Calculated properties

When the gas-phase reaction Zr(nPr)(NMe2)3 → Zr(NMe2)3 + nPr is calculated with PBE0-D3(BJ), the interatomic distance from zirconium to the carbon atom of the leaving ligand in the reactant is 2.272 Å, the total WMBO to the leaving ligand is 0.77, the k_rel (relaxed force constant) of the bond undergoing dissociation is 157 N/m, the net Bader charge on the leaving group in the reactant is -0.58 e and the De (frozen fragment geometries) is 337 kJ/mol.

We ran PBE0-D3(BJ) on the gas-phase reaction ZrCl3(dmp) → ZrCl3 + dmp (dmp: 3-dimethylaminopropyl) and found that its interatomic distance from zirconium to the carbon atom of the leaving ligand in the reactant is 2.228 Å, its interatomic distance from zirconium to the nitrogen atom of the leaving ligand in the reactant is 2.436 Å, its total WMBO to the leaving ligand is 1.16, its net Bader charge on the leaving group in the reactant is -0.39 e and its De (frozen fragment geometries) is 460 kJ/mol.

When the gas-phase reaction ZrPh4 → ZrPh3 + Ph is calculated with PBE0-D3(BJ), the interatomic distance from zirconium to the carbon atom of the leaving ligand in the reactant is 2.208 Å, the total WMBO to the leaving ligand is 0.84, the k_rel (relaxed force constant) of the bond undergoing dissociation is 187 N/m, the net Bader charge on the leaving group in the reactant is -0.56 e and the De (frozen fragment geometries) is 383 kJ/mol.

When the gas-phase reaction Zr(CF3)(NMe2)3 → Zr(NMe2)3 + CF3 is calculated with PBE0-D3(BJ), the interatomic distance from zirconium to the carbon atom of the leaving ligand in the reactant is 2.346 Å, the total WMBO to the leaving ligand is 0.64, the k_rel (relaxed force constant) of the bond undergoing dissociation is 148 N/m, the net Bader charge on the leaving group in the reactant is -0.71 e and the De (frozen fragment geometries) is 373 kJ/mol.